DFT results

At the PET-MAD corrected by r²SCAN level, Zr5CuSn3 (#193) shows a heat of fusion per volume of the cold crystal of 2.95 kJ/cm³.
According to PET-MAD corrected by r²SCAN, CaGa (#63) has a heat of fusion per volume of the cold crystal of 0.92 kJ/cm³.